Calculated properties

crystal & symmetry & system & method & result \\
\hline
Ni-Pt-Al compound Ni$_3$PtAl$_4$ & Pmmm, no. 47 & cell parameters taken from Ru$_3$PtAl$_4$ & r2SCAN meta-GGA & mean nearest-neighbour distance 2.558 Å; mean radius of the first coordination shell around the nickel site 2.719 Å \\
Mg3Hg3S4Se2 & P4mm & - & BEEF-vdW & density of electronic states g(E) within roughly 0.4 eV on either side of the Fermi level 0.274 states/eV per atom \\